Computed values

According to DFT-r2SCAN, Sr2AlIrAsO3 [P4/nmm] has a net magnetic moment of 0.0 μB/atom.
At the r²SCAN+rVV10 level, PdSi3P4 [I-42m] shows a volume of 18 Å³/atom.
At the DFT-r2SCAN level, PtTaN2 [P63/mmc] shows a formation energy of -0.6 eV/atom.
According to PBEsol, with the gap widened to HSE06's, GeSi7C8 [Pmm2] (carriers: holes) has an electronic permittivity with the gap widened to HSE06's of 6.5 and a static permittivity with the gap widened to HSE06's of 9.8.
According to DFT-r2SCAN, the (100) K4ZnGa12P10 surface [I-43m] has a surface energy of 0.9 J/m2.
At the DFT-r2SCAN level, Mo3C2 [C2/m] shows a logarithmic mean energy of the phonons that couple in r2SCAN of 19.1 meV, a London penetration depth without defects in r2SCAN of 80 nm, a coherence length without defects in r2SCAN of 8 nm, a spread of the superconducting gap over the Fermi surface in r2SCAN of 30 % and a product of λ and the phonons' mean square energy in r2SCAN of 1090 meV².
At the DFT-PBEsol level, the (0001) ScW2C3 surface [P63/mmc] shows a surface energy of 3.6 J/m2.
According to DFT-r2SCAN, YGeAsO6 [P312] has a share of the positive part of the expansion at 300 K that modes with a negative Grüneisen parameter cancel, by r2SCAN of 4 %.